Simulation summary

In the lab, unstrained TlFeSe2 (C2/m) shows a band gap of 0.68 eV (electrical conductivity vs temperature). HSE03 predicts that TlFeSe2 (C2/m, monoclinic) (-2% uniaxial deformation along [010]) (remark: not the ground state; doubtful) has a theoretical band gap of 0.00 eV.